DFT results

| Formula | Symmetry | System | Theory | Remark | Result |
|---|---|---|---|---|---|
| CrNiP | P-62m | As substituting for P (9-fold site), 1 in 9 | HSE06 | - | density of states within about 0.4 eV of the Fermi level 0.175 states/eV per atom; spin polarisation near the Fermi level 25.95 %; net spin moment of the cell 27.76 μB; largest spin moment on one atom 3.371 μB |
| La2IrRh3Ga4 | C222 | Y dopant on a La site (YLa), site fraction 1/6 | rMS-RPBEl | - | density of states within about 0.4 eV of the Fermi level 0.482 states/eV per atom |
| NaCl-type manganese mononitride | - | Ag dopant on a Mn site (AgMn), site fraction 1/16 | r²SCAN | not the ground state | density of states within about 0.4 eV of the Fermi level 0.353 states/eV per atom; spin polarisation near the Fermi level 49.17 %; net spin moment of the cell 55.83 μB; largest spin moment on one atom 3.571 μB |
| Pt4Ag | R-3m | neutral Ag vacancy defect (VAg), 35-atom supercell | HSE06 | - | density of states within about 0.4 eV of the Fermi level 0.910 states/eV per atom |